DFT results

Formula	Space group	Case	Functional	Remark	Result	lab value
SnPtS4	P2/m, no. 10	-	PBE+D3(BJ)	-	hole effective mass m_h* harmonically averaged over directions 0.496 m_0; G_VRH 30.11 GPa; Young's modulus (Voigt–Reuss–Hill average) 73.83 GPa; Poisson's ratio from the Hill-averaged bulk and shear moduli 0.226	-
BaVO3	Pm-3m, no. 221	-	DFT (PBEsol)	-	elastic stiffness coefficient c44 134.7 GPa; Poisson's ratio from the Hill-averaged bulk and shear moduli 0.238; polycrystalline longitudinal elastic wave velocity v_l 7.293 km s⁻¹; transverse elastic wave velocity in the polycrystal 4.273 km s⁻¹; elastic-constant Debye temperature T_D 616.0 K	-
GeSi2N4	Pm	+1.6% uniaxial strain along [100]	DFT (PBEsol)	-	mean atomic volume 11.2 Å^3/atom	-
ordered Hg0.5Zn0.5Se	P3m1, no. 156	12% unlike-species pairs, P3m1 ordering	DFT (r2SCAN)	-	calculated band gap 0.00 eV	-
PbTiO3	Pm-3m, no. 221	using the PbHfO3 cell parameters	DFT (PBEsol)	-	K_0 100 GPa	unstrained PbTiO3 (tetragonal perovskite, P4mm): bulk modulus = 88 GPa (single crystal, Brillouin light scattering)
FeB-type TiSi	Pnma, no. 62	-	DFT (LDA)	-	formation energy per atom -0.85 eV per atom	formation enthalpy = -164.6 kJ/mol (298 K)
In2Ga3AsN4	P1	+2.4% uniaxial strain along [001]	DFT (PBE)	doubtful: the gap is so narrow that the bands may be inverted	conduction-band effective mass 0.03 m_0	-
ordered Sn0.5Ge0.5Se	Cm, no. 8	-	DFT (PBEsol)	-	formation energy per atom -0.34 eV per atom	-
Cs2SnI6	Fm-3m, no. 225	under uniaxial strain of +2% in the [001] direction, other dimensions fixed	PET-OMAD-S+D3(BJ) (machine-learned potential)	-	strain energy 1.246 meV atom⁻¹; stress along the uniaxial loading direction (positive for tension) 0.501 GPa	-
TlBr	-	2D form	DFT (LDA)	without LO-TO splitting	highest Γ-point phonon frequency 120 cm⁻¹	-
InGaAlP3	Cm, no. 8	under 1 GPa	DFT (r2SCAN)	-	mean atomic volume 21.9 Å^3/atom	-
CrVN2	I4mm	-	DFT (PBEsol)	-	formation energy per atom -0.57 eV per atom	-